Relaxed structures from a DFT study of Cr on Ge's site at the 30° Shockley partial in Ge (Fd-3m)

They can include metastable forms and reference structures, such as a clean host or a free molecule. Learned potentials proposed many of the starting structures, and made any amorphous part.

The defect in the perfect supercell (CrGe575, net moment 2 μB), relaxed in r2SCAN:
576
Lattice="20.8635 -19.6703 0 20.8635 19.6703 0 0 0 16.0607" pbc="T T T"
Ge 20.864 -17.212 0
Ge 23.182 -16.392 0
Ge 16.228 -13.933 0
Ge 23.182 -13.933 0.001
Ge 18.546 -13.113 0
Ge 25.5 -13.114 0.001
Ge 11.591 -10.655 0
Ge 18.546 -10.655 0
Ge 25.499 -10.655 0
Ge 13.909 -9.835 0
Ge 20.864 -9.835 0
Ge 27.818 -9.835 0
Ge 13.909 -7.377 0
Ge 20.863 -7.376 0
Ge 27.81 -7.377 0.004
Ge 9.272 -6.556 0
Ge 16.227 -6.557 0
Ge 23.181 -6.556 0
Ge 9.273 -4.098 0
Ge 16.227 -4.098 0
Ge 23.183 -4.098 0
Ge 30.14 -4.1 -0.001
Ge 4.636 -3.278 0
Ge 11.591 -3.278 0
Ge 18.545 -3.279 0
Ge 25.501 -3.278 -0.001
Ge 4.636 -0.82 0
Ge 11.591 -0.819 0
Ge 18.546 -0.82 0
Ge 25.5 -0.82 0
Ge 32.452 -0.81 0.005
Ge 39.409 -0.821 0
Ge 0 0 0
Ge 6.954 0 0
Ge 13.909 0 0
Ge 20.864 0 0
Ge 27.819 0 0
Ge 34.773 0 0.001
Ge 6.955 2.459 0
Ge 13.909 2.459 0
Ge 20.864 2.459 0
Ge 27.818 2.458 0
Ge 34.773 2.46 0.001
Ge 9.273 3.278 0
Ge 16.227 3.278 0
Ge 23.182 3.279 0
Ge 30.135 3.279 0
Ge 37.091 3.279 0.001
Ge 9.273 5.737 0
Ge 16.227 5.736 -0.001
Ge 23.181 5.737 0
Ge 30.136 5.738 0
Ge 11.591 6.559 -0.001
Ge 18.545 6.557 0
Ge 25.499 6.557 0
Ge 32.454 6.557 0
Ge 25.5 9.015 0
Ge 13.913 9.835 0.006
Ge 20.862 9.835 0
Ge 27.817 9.836 0
Ge 20.864 12.294 0
Ge 27.818 12.294 0
Ge 16.228 13.109 0.007
Ge 23.182 13.114 0
Ge 23.181 15.572 0
Ge 18.543 16.39 0
Ge 19.704 -16.392 2.008
Ge 19.704 -13.934 2.008
Ge 26.66 -13.933 2.008
Ge 15.068 -13.113 2.008
Ge 22.022 -13.114 2.008
Ge 15.068 -10.655 2.008
Ge 22.022 -10.655 2.008
Ge 28.979 -10.654 2.007
Ge 10.432 -9.835 2.008
Ge 17.386 -9.835 2.008
Ge 24.34 -9.835 2.008
Ge 10.432 -7.376 2.007
Ge 17.386 -7.377 2.008
Ge 24.337 -7.377 2.009
Ge 31.298 -7.373 2.003
Ge 12.75 -6.556 2.007
Ge 19.704 -6.557 2.008
Ge 26.654 -6.555 2.011
Ge 33.62 -6.562 2.005
Ge 5.795 -4.098 2.008
Ge 12.75 -4.098 2.007
Ge 19.705 -4.098 2.007
Ge 26.66 -4.098 2.008
Ge 33.611 -4.101 2.003
Ge 8.113 -3.278 2.007
Ge 15.068 -3.278 2.007
Ge 22.023 -3.278 2.007
Ge 28.979 -3.279 2.006
Ge 35.93 -3.281 2.005
Ge 1.159 -0.82 2.008
Ge 8.114 -0.819 2.008
Ge 15.068 -0.82 2.007
Ge 22.023 -0.82 2.007
Ge 28.977 -0.82 2.008
Ge 35.932 -0.822 2.008
Ge 3.477 0 2.008
Ge 10.432 0 2.008
Ge 17.386 -0.001 2.007
Ge 24.341 0 2.007
Ge 31.292 0.005 2.012
Ge 38.249 -0.001 2.007
Ge 3.478 2.459 2.008
Ge 10.432 2.459 2.008
Ge 17.387 2.458 2.007
Ge 24.341 2.459 2.007
Ge 31.294 2.463 2.009
Ge 38.25 2.458 2.008
Ge 5.795 3.279 2.008
Ge 12.75 3.278 2.008
Ge 19.704 3.278 2.007
Ge 26.659 3.279 2.007
Ge 33.614 3.279 2.008
Ge 12.749 5.737 2.007
Ge 19.704 5.737 2.007
Ge 26.659 5.737 2.008
Ge 33.614 5.738 2.008
Ge 8.114 6.558 2.007
Ge 15.069 6.55 2.009
Ge 22.022 6.557 2.008
Ge 28.976 6.557 2.008
Ge 15.071 9.008 2.012
Ge 22.022 9.015 2.007
Ge 28.977 9.016 2.007
Ge 10.433 9.838 2.004
Ge 17.386 9.835 2.007
Ge 24.34 9.835 2.008
Ge 17.395 12.293 2.013
Ge 24.341 12.294 2.008
Ge 19.71 13.115 2.01
Ge 26.659 13.114 2.007
Ge 19.705 15.573 2.007
Ge 22.023 16.392 2.008
Ge 20.864 -17.212 4.015
Ge 23.181 -16.392 4.015
Ge 16.227 -13.934 4.016
Ge 23.182 -13.933 4.016
Ge 18.545 -13.114 4.016
Ge 25.5 -13.113 4.015
Ge 11.591 -10.654 4.015
Ge 18.545 -10.655 4.015
Ge 25.501 -10.655 4.015
Ge 13.909 -9.835 4.015
Ge 20.863 -9.835 4.016
Ge 27.818 -9.835 4.015
Ge 13.909 -7.376 4.015
Ge 20.862 -7.377 4.016
Ge 27.819 -7.376 4.015
Ge 9.273 -6.556 4.015
Ge 16.226 -6.557 4.015
Ge 23.18 -6.556 4.017
Ge 30.138 -6.557 4.012
Ge 9.273 -4.098 4.015
Ge 16.227 -4.098 4.015
Ge 23.182 -4.098 4.015
Ge 30.137 -4.098 4.014
Ge 37.089 -4.097 4.014
Ge 4.636 -3.278 4.015
Ge 11.591 -3.278 4.015
Ge 18.545 -3.279 4.015
Ge 25.5 -3.278 4.015
Ge 32.455 -3.279 4.012
Ge 4.637 -0.819 4.016
Ge 11.591 -0.82 4.015
Ge 18.546 -0.821 4.015
Ge 25.5 -0.82 4.015
Ge 32.454 -0.82 4.015
Ge 39.409 -0.82 4.015
Ge -0.001 0 4.015
Ge 6.955 0.001 4.015
Ge 13.909 0 4.015
Ge 20.863 0 4.015
Ge 27.818 0 4.015
Ge 34.772 -0.001 4.015
Ge 6.955 2.459 4.015
Ge 13.909 2.458 4.016
Ge 20.864 2.459 4.015
Ge 27.818 2.459 4.015
Ge 34.773 2.458 4.016
Ge 9.273 3.279 4.015
Ge 16.228 3.275 4.016
Ge 23.182 3.279 4.015
Ge 30.135 3.281 4.017
Ge 37.09 3.278 4.015
Ge 9.273 5.738 4.015
Ge 16.229 5.734 4.017
Ge 23.182 5.737 4.015
Ge 30.136 5.739 4.016
Ge 11.591 6.558 4.015
Ge 18.546 6.556 4.015
Ge 25.499 6.557 4.015
Ge 32.454 6.557 4.016
Ge 11.59 9.016 4.013
Ge 18.546 9.015 4.016
Ge 25.5 9.015 4.015
Ge 13.908 9.835 4.014
Ge 20.864 9.835 4.016
Ge 27.817 9.836 4.015
Ge 13.91 12.293 4.019
Ge 20.867 12.293 4.018
Ge 27.819 12.294 4.015
Ge 16.227 13.114 4.015
Ge 23.184 13.114 4.016
Ge 23.182 15.573 4.016
Ge 18.544 16.391 4.015
Ge 19.704 -16.392 6.023
Ge 19.704 -13.934 6.023
Ge 26.66 -13.933 6.023
Ge 15.068 -13.114 6.023
Ge 22.022 -13.114 6.023
Ge 15.068 -10.655 6.023
Ge 22.023 -10.655 6.023
Ge 28.978 -10.654 6.022
Ge 10.432 -9.835 6.023
Ge 17.386 -9.835 6.023
Ge 24.341 -9.835 6.023
Ge 10.432 -7.376 6.023
Ge 17.385 -7.377 6.023
Ge 24.341 -7.377 6.023
Ge 31.294 -7.376 6.022
Ge 12.75 -6.556 6.023
Ge 19.703 -6.557 6.023
Ge 26.659 -6.556 6.022
Ge 33.611 -6.555 6.022
Ge 5.796 -4.097 6.023
Ge 12.75 -4.098 6.023
Ge 19.704 -4.098 6.023
Ge 26.66 -4.098 6.022
Ge 33.612 -4.097 6.022
Ge 8.114 -3.278 6.023
Ge 15.068 -3.279 6.023
Ge 22.022 -3.278 6.023
Ge 28.978 -3.279 6.022
Ge 35.931 -3.279 6.023
Ge 1.159 -0.819 6.023
Ge 8.114 -0.819 6.023
Ge 15.068 -0.82 6.023
Ge 22.023 -0.82 6.023
Ge 28.977 -0.82 6.023
Ge 35.931 -0.821 6.023
Ge 3.477 0.001 6.023
Ge 10.432 0.001 6.023
Ge 17.387 -0.002 6.023
Ge 24.34 0 6.022
Ge 31.295 0 6.023
Ge 38.249 -0.001 6.023
Ge 3.478 2.459 6.023
Ge 10.432 2.459 6.023
Ge 17.388 2.456 6.023
Ge 24.341 2.459 6.023
Ge 31.295 2.459 6.023
Ge 38.25 2.458 6.023
Ge 5.795 3.279 6.023
Ge 12.75 3.279 6.023
Ge 19.705 3.278 6.023
Ge 26.658 3.279 6.023
Ge 33.613 3.278 6.023
Ge 12.749 5.737 6.023
Ge 19.705 5.736 6.023
Ge 26.659 5.737 6.023
Ge 33.613 5.737 6.023
Ge 8.114 6.558 6.023
Ge 15.068 6.556 6.023
Ge 22.023 6.557 6.023
Ge 28.976 6.559 6.023
Ge 15.068 9.015 6.022
Ge 22.023 9.015 6.023
Ge 28.977 9.017 6.023
Ge 10.433 9.836 6.022
Ge 17.386 9.835 6.023
Ge 24.341 9.835 6.023
Ge 17.387 12.294 6.023
Ge 24.343 12.293 6.023
Ge 19.705 13.114 6.023
Ge 26.661 13.115 6.023
Ge 19.704 15.573 6.023
Ge 22.022 16.392 6.023
Ge 20.864 -17.212 8.03
Ge 23.181 -16.392 8.03
Ge 16.227 -13.934 8.03
Ge 23.182 -13.933 8.03
Ge 18.545 -13.114 8.03
Ge 25.5 -13.113 8.03
Ge 11.591 -10.654 8.03
Ge 18.545 -10.655 8.03
Ge 25.501 -10.655 8.03
Ge 13.909 -9.835 8.03
Ge 20.863 -9.835 8.03
Ge 27.819 -9.835 8.031
Ge 13.909 -7.377 8.031
Ge 20.862 -7.377 8.03
Ge 27.819 -7.376 8.03
Ge 9.273 -6.556 8.031
Ge 16.227 -6.557 8.031
Ge 23.18 -6.556 8.029
Ge 30.137 -6.557 8.032
Ge 9.273 -4.098 8.03
Ge 16.227 -4.098 8.031
Ge 23.182 -4.098 8.03
Ge 30.137 -4.098 8.031
Ge 37.089 -4.097 8.032
Ge 4.636 -3.277 8.03
Ge 11.591 -3.278 8.03
Ge 18.545 -3.279 8.031
Ge 25.5 -3.278 8.03
Ge 32.455 -3.279 8.033
Ge 4.637 -0.819 8.03
Ge 11.591 -0.82 8.03
Ge 18.546 -0.821 8.031
Ge 25.5 -0.82 8.03
Ge 32.454 -0.82 8.03
Ge 39.408 -0.82 8.031
Ge -0.001 0 8.03
Ge 6.955 0.001 8.03
Ge 13.909 0 8.03
Ge 20.864 0 8.03
Ge 27.817 0 8.03
Ge 34.772 -0.001 8.031
Ge 6.955 2.459 8.03
Ge 13.909 2.458 8.03
Ge 20.864 2.458 8.031
Ge 27.818 2.459 8.03
Ge 34.773 2.458 8.03
Ge 9.273 3.279 8.03
Ge 16.228 3.275 8.03
Ge 23.182 3.278 8.03
Ge 30.135 3.281 8.029
Ge 37.09 3.278 8.03
Ge 9.273 5.738 8.03
Ge 16.229 5.734 8.028
Ge 23.182 5.737 8.031
Ge 30.136 5.739 8.03
Ge 11.591 6.558 8.031
Ge 18.546 6.556 8.03
Ge 25.5 6.557 8.031
Ge 32.454 6.557 8.03
Ge 11.59 9.017 8.032
Ge 18.546 9.015 8.03
Ge 25.5 9.015 8.031
Ge 13.909 9.835 8.03
Ge 20.864 9.835 8.03
Ge 27.818 9.836 8.031
Ge 13.91 12.293 8.025
Ge 20.867 12.293 8.028
Ge 27.819 12.294 8.031
Ge 16.227 13.114 8.031
Ge 23.184 13.114 8.03
Ge 23.182 15.573 8.03
Ge 18.544 16.392 8.031
Ge 19.704 -16.392 10.038
Ge 19.704 -13.934 10.038
Ge 26.66 -13.933 10.038
Ge 15.068 -13.113 10.038
Ge 22.022 -13.114 10.038
Ge 15.068 -10.655 10.038
Ge 22.023 -10.655 10.038
Ge 28.979 -10.654 10.038
Ge 10.432 -9.835 10.038
Ge 17.386 -9.835 10.038
Ge 24.341 -9.835 10.037
Ge 10.432 -7.376 10.039
Ge 17.386 -7.377 10.038
Ge 24.337 -7.377 10.036
Ge 31.297 -7.373 10.041
Ge 12.75 -6.556 10.038
Ge 19.704 -6.557 10.038
Ge 26.654 -6.555 10.033
Ge 33.62 -6.561 10.039
Ge 5.796 -4.098 10.038
Ge 12.75 -4.098 10.038
Ge 19.705 -4.098 10.038
Ge 26.659 -4.098 10.037
Ge 33.611 -4.101 10.042
Ge 8.113 -3.278 10.038
Ge 15.068 -3.278 10.038
Ge 22.023 -3.278 10.038
Ge 28.978 -3.279 10.039
Ge 35.929 -3.281 10.041
Ge 1.159 -0.82 10.038
Ge 8.114 -0.819 10.038
Ge 15.068 -0.82 10.038
Ge 22.023 -0.82 10.038
Ge 28.977 -0.82 10.037
Ge 35.931 -0.822 10.038
Ge 3.477 0 10.038
Ge 10.432 0 10.038
Ge 17.386 0 10.038
Ge 24.341 0 10.038
Ge 31.292 0.005 10.033
Ge 38.249 0 10.038
Ge 3.478 2.459 10.038
Ge 10.432 2.459 10.038
Ge 17.387 2.458 10.038
Ge 24.341 2.458 10.038
Ge 31.294 2.463 10.037
Ge 38.25 2.458 10.038
Ge 5.795 3.279 10.038
Ge 12.75 3.278 10.038
Ge 19.704 3.278 10.038
Ge 26.659 3.279 10.038
Ge 33.614 3.279 10.037
Ge 12.749 5.737 10.038
Ge 19.704 5.737 10.039
Ge 26.659 5.737 10.038
Ge 33.614 5.737 10.038
Ge 8.114 6.558 10.038
Ge 15.069 6.55 10.036
Ge 22.022 6.557 10.038
Ge 28.977 6.558 10.038
Ge 15.071 9.008 10.033
Ge 22.023 9.015 10.039
Ge 28.977 9.016 10.038
Ge 10.433 9.838 10.041
Ge 17.386 9.835 10.038
Ge 24.34 9.835 10.038
Ge 17.394 12.293 10.033
Ge 24.341 12.294 10.038
Ge 19.71 13.115 10.037
Ge 26.659 13.114 10.038
Ge 19.704 15.573 10.039
Ge 22.023 16.392 10.038
Ge 20.864 -17.212 12.046
Ge 23.182 -16.392 12.045
Ge 16.227 -13.933 12.046
Ge 23.182 -13.933 12.045
Ge 18.546 -13.113 12.045
Ge 25.5 -13.114 12.045
Ge 11.591 -10.655 12.046
Ge 18.546 -10.655 12.046
Ge 25.499 -10.655 12.045
Ge 13.909 -9.835 12.046
Ge 20.864 -9.835 12.046
Ge 27.818 -9.835 12.045
Ge 13.909 -7.377 12.046
Ge 20.863 -7.377 12.046
Ge 27.809 -7.377 12.041
Ge 9.273 -6.556 12.046
Ge 16.227 -6.557 12.046
Ge 23.181 -6.556 12.045
Ge 30.129 -6.561 12.048
Ge 9.273 -4.098 12.046
Ge 16.227 -4.098 12.046
Ge 23.182 -4.098 12.046
Ge 30.14 -4.1 12.045
Ge 37.088 -4.101 12.049
Ge 4.636 -3.278 12.046
Ge 11.591 -3.278 12.046
Ge 18.545 -3.279 12.046
Ge 25.5 -3.279 12.046
Ge 32.456 -3.269 12.049
Ge 4.636 -0.82 12.045
Ge 11.591 -0.82 12.046
Ge 18.546 -0.82 12.046
Ge 25.501 -0.82 12.045
Ge 32.452 -0.81 12.041
Ge 39.409 -0.82 12.046
Ge 0 0 12.046
Ge 6.954 0 12.046
Ge 13.909 0 12.046
Ge 20.864 0 12.046
Ge 27.819 0 12.046
Ge 34.773 0 12.045
Ge 6.954 2.458 12.045
Ge 13.909 2.459 12.046
Ge 20.864 2.459 12.046
Ge 27.818 2.458 12.046
Ge 34.773 2.459 12.045
Ge 9.272 3.278 12.045
Ge 16.227 3.278 12.046
Ge 23.182 3.279 12.046
Ge 30.136 3.279 12.046
Ge 37.091 3.279 12.045
Ge 9.273 5.737 12.045
Ge 16.227 5.736 12.046
Ge 23.181 5.737 12.046
Ge 30.136 5.738 12.046
Ge 11.591 6.559 12.046
Ge 18.545 6.558 12.045
Ge 25.499 6.557 12.046
Ge 32.454 6.557 12.046
Ge 11.592 9.018 12.049
Ge 18.544 9.016 12.047
Ge 25.5 9.015 12.046
Ge 13.913 9.835 12.038
Ge 20.863 9.835 12.045
Ge 27.817 9.836 12.046
Ge 20.864 12.294 12.046
Ge 27.818 12.294 12.046
Ge 16.226 13.109 12.039
Ge 23.182 13.114 12.046
Ge 23.181 15.572 12.046
Ge 18.543 16.391 12.046
Ge 13.907 12.293 12.055
Ge 19.706 -16.39 14.053
Ge 19.705 -13.932 14.053
Ge 26.656 -13.936 14.053
Ge 15.068 -13.114 14.053
Ge 22.024 -13.113 14.053
Ge 15.068 -10.655 14.053
Ge 22.023 -10.654 14.053
Ge 28.971 -10.662 14.053
Ge 10.432 -9.835 14.053
Ge 17.386 -9.835 14.053
Ge 24.341 -9.835 14.053
Ge 31.286 -9.833 14.053
Ge 10.432 -7.376 14.053
Ge 17.386 -7.377 14.053
Ge 24.341 -7.376 14.053
Ge 31.299 -7.375 14.051
Ge 12.75 -6.556 14.053
Ge 19.704 -6.557 14.053
Ge 26.659 -6.556 14.053
Cr 33.611 -6.552 14.054
Ge 5.795 -4.098 14.053
Ge 12.75 -4.098 14.053
Ge 19.705 -4.098 14.053
Ge 26.661 -4.097 14.053
Ge 33.612 -4.097 14.053
Ge 8.113 -3.278 14.053
Ge 15.068 -3.278 14.053
Ge 22.023 -3.278 14.053
Ge 28.98 -3.28 14.053
Ge 35.927 -3.27 14.053
Ge 1.158 -0.82 14.053
Ge 8.114 -0.82 14.053
Ge 15.068 -0.82 14.053
Ge 22.023 -0.82 14.053
Ge 28.977 -0.821 14.053
Ge 35.937 -0.811 14.053
Ge 3.476 -0.001 14.053
Ge 10.432 0 14.053
Ge 17.386 0 14.053
Ge 24.341 0 14.053
Ge 31.295 0 14.053
Ge 38.255 0.005 14.054
Ge 3.476 2.457 14.053
Ge 10.432 2.459 14.053
Ge 17.387 2.458 14.053
Ge 24.341 2.458 14.053
Ge 31.295 2.46 14.053
Ge 38.252 2.463 14.053
Ge 5.794 3.276 14.053
Ge 12.75 3.279 14.053
Ge 19.704 3.279 14.053
Ge 26.659 3.279 14.053
Ge 33.614 3.278 14.053
Ge 12.75 5.738 14.053
Ge 19.704 5.737 14.053
Ge 26.659 5.737 14.053
Ge 33.614 5.737 14.053
Ge 8.111 6.551 14.053
Ge 15.067 6.558 14.053
Ge 22.022 6.557 14.053
Ge 28.977 6.557 14.053
Ge 15.064 9.017 14.053
Ge 22.022 9.016 14.053
Ge 28.977 9.016 14.053
Ge 17.383 9.837 14.053
Ge 24.34 9.835 14.053
Ge 17.383 12.296 14.053
Ge 24.341 12.294 14.053
Ge 19.702 13.113 14.053
Ge 26.659 13.114 14.053
Ge 19.703 15.572 14.053
Ge 22.021 16.391 14.053
Ge 30.13 -6.561 16.055
Ge 37.088 -4.101 16.057
Ge 32.456 -3.269 16.057
Ge 11.592 9.018 16.057
Ge 18.544 9.016 16.059
Ge 13.909 12.293 16.051
